BaYZn3GaO7 [P63mc] | r²SCAN | electron mass (in the ab plane) 0.34 m_e | electron mass (along c) 0.35 m_e
Gd2FeCoSi2 [P-4m2] | r²SCAN | permittivity at 633 nm (ε1) -0.39 | permittivity at 633 nm (ε2) 14